First-principles data

DFT-PBEsol run on CsBeCl₃ (C2/m, monoclinic) finished: calculated bandgap = 5.8 eV
DFT-HSE06 run on Au₃InSb₂ (I4/mmm, tetragonal), (100) slab, 7.9 Å film finished: calculated bandgap = 0.0 eV
DFT-HSE06 run on VNbO4 (C2/m), (001) surface, 18.7 Å film finished: calculated bandgap = 2.4 eV
DFT-HSE06 run on NbRhCoGa (F-43m), (110) surface, 4.3 Å film finished: calculated bandgap = 0.0 eV
DFT-HSE06 run on Al₃GaGe₄O₁₄ (P1, triclinic) finished: calculated bandgap = 5.4 eV
DFT-HSE06 run on Mg2Zr2PdPt3 (Imm2) finished: calculated bandgap = 0.0 eV
r2SCAN+SOC run on L21 ErAg₂In, (110) slab, 4.9 Å film finished: calculated bandgap = 0.0 eV
DFT-HSE06 run on NiCu6Zn (P4/mmm) finished: calculated bandgap = 0.0 eV
DFT-HSE06 run on CoSBr (C2/m) finished: calculated bandgap = 2.0 eV
DFT-HSE06 run on PtAg (P4/nmm, tetragonal), (110) slab, 5.9 Å film finished: calculated bandgap = 0.0 eV
DFT (LDA) run on NaLa₂TlSe₃S (Pm, monoclinic) finished: calculated bandgap = 1.4 eV
DFT-HSE06 run on LaNiAs₂ (P4/nmm, tetragonal), (100) slab, 7.9 Å film finished: calculated bandgap = 0.0 eV
OFR2 run on Hf₅Zn₂Al (Fmmm, orthorhombic) finished: calculated bandgap = 0.0 eV
HISS run on Ga₃Al₂P₄Sb (Imm2, orthorhombic), (010) slab, 4.0 Å film finished: calculated bandgap = 1.9 eV
DFT-HSE06 run on Pt₇Ga₂Sn (I4/mmm, tetragonal), (100) slab, 8.1 Å film finished: calculated bandgap = 0.0 eV
DFT-HSE06 run on Co₆PdNi (P3m1, trigonal) finished: calculated bandgap = 0.0 eV
PBEsol+DMFT run on yttrium chromate(V) (I4₁/amd, tetragonal), (110) slab, 5.0 Å film finished: calculated bandgap = 0.0 eV
mBEEF run on SnMoSe₄ (Cm, monoclinic), freestanding sheet, 4 layers finished: calculated bandgap = 0.0 eV
DFT-HSE06 run on CeFeGe₃ (Fmm2, orthorhombic) finished: calculated bandgap = 0.0 eV; vs lab value: CeFeGe3 (BaNiSn3 type, I4mm): band gap = 0 eV (a metal, no gap)
DFT-PBEsol run on rhombohedral KO3I (R3m) finished: calculated bandgap = 2.1 eV; vs lab value: KO3I (P1): optical gap = 4.02 eV (single crystal, 298 K, optical absorption edge)
DFT-HSE06 run on Hf₅Ru₄Co (P4/mmm, tetragonal), (101) slab, 6.3 Å film finished: calculated bandgap = 0.0 eV
DFT-r2SCAN run on La₃Co₂Ge₄ (C2/m, monoclinic) finished: calculated bandgap = 0.0 eV
DFT-r2SCAN run on Mg₂SeTe (I4̄2d, tetragonal) finished: calculated bandgap = 3.0 eV
DFT-HSE06 run on Ba₂AuO₂I (R3̄m, rhombohedral) finished: calculated bandgap = 3.5 eV
GW (G0W0 from r2SCAN) run on CdGeBr₄ (C2/m, monoclinic), freestanding sheet, 1 layer finished: calculated bandgap = 4.9 eV
r2SCAN+D3(BJ)-ATM run on KLiO (Cmce), (001) surface, 6.4 Å film finished: calculated bandgap = 2.4 eV
DFT-r2SCAN run on La₃NOS₂ (C2/m, monoclinic), (100) slab, 7.8 Å film finished: calculated bandgap = 1.5 eV
TASK run on Ta₄NbMo₅ (P4/mmm, tetragonal), (110) slab, 9.0 Å film finished: calculated bandgap = 0.0 eV
DFT-HSE06 run on Zn₂AlNO₂ (Cmc2₁, orthorhombic), (100) slab, 14.2 Å film finished: calculated bandgap = 3.4 eV
DFT-HSE06 run on In₂Sn₇ (P3̄1m, trigonal), (101̄0) slab, 9.9 Å film finished: calculated bandgap = 0.0 eV
DFT-HSE06 run on WRh₃ (Pmmn, orthorhombic), (100) slab, 8.6 Å film finished: calculated bandgap = 0.0 eV
DFT-HSE06 run on GaAl3BAs5 (Imm2), (010) surface, 7.7 Å film finished: calculated bandgap = 1.2 eV